the gas-phase dissociative electron attachment e⁻ + Mo(NtBu)Br2 → Mo(NtBu)Br + Br⁻ was studied in r2SCAN-D4//ωB97X-D3(BJ) (remark: not checked against measurements), where its thermochemical threshold Eth(0 K) equals 0.37 eV.